Calculated properties

a single Ir adatom at an A step (with a square microfacet) of Au(111)
functional: transition-state theory on PBEsol with r2SCAN+rVV10's prefactor
remark: the same calculation in r2SCAN+rVV10 missed its lab check on barriers; the adatom is metastable, as it's lower once it enters or rearranges the surface; the prefactor is assumed, and may be tenfold off
hop frequency per pathway on the terrace at 25 °C: 5.9e+08 s⁻¹
hop frequency per pathway on the terrace at 100 °C: 3.3e+09 s⁻¹
hop frequency per pathway on the terrace at 250 °C: 2.3e+10 s⁻¹
hop frequency per pathway on the terrace at 400 °C: 7e+10 s⁻¹